Computed values

Formula; Space group; System; Theory; Remark; Result
GeBiTe3; P21/m, #11; -; r²SCAN; -; density of states within about 0.2 eV of the Fermi level 0.485 states/eV per atom
NbRh; Pmma, #51; (100) surface plane, 13.6 Å thick layer; LDA; -; density of states within about 0.2 eV of the Fermi level 0.750 states/eV per atom
Zr2Pd3NiAl2; P3m1, #156; (11-20) surface plane, 6.3 Å thick layer; SOGGA; -; density of states within about 0.2 eV of the Fermi level 0.891 states/eV per atom
BaPtGa3; I4mm, #107; (100) surface plane, 8.9 Å thick layer; r2SCAN+D3(BJ)+SOC; doubtful; density of states within about 0.2 eV of the Fermi level 0.503 states/eV per atom
Ti3TaNb; C2/m, #12; -; PBEsol; -; "density of states within about 0.2 eV of the Fermi level 1.536 states/eV per atom; shear modulus (Hill average) 33.77 GPa; Young's modulus (Hill average) 93.74 GPa; Poisson's ratio (Hill average) 0.388; longitudinal speed of sound in a polycrystal 4.749 km/s; transverse speed of sound in a polycrystal 2.032 km/s"
SnHgS2; P-1, #2; -; r2SCAN-L; -; density of states within about 0.2 eV of the Fermi level 0.351 states/eV per atom
Cr2ZrS4; -; (001) film, about 11 Å thick (on the ordered crystal's own axes); r²SCAN; -; "density of states within about 0.2 eV of the Fermi level 0.454 states/eV per atom; spin polarisation near the Fermi level 46.51 %; largest spin moment on one atom 3.292 μB"
Co2ZrGe2; I4/mmm; -; LDA; -; density of states within about 0.2 eV of the Fermi level 0.672 states/eV per atom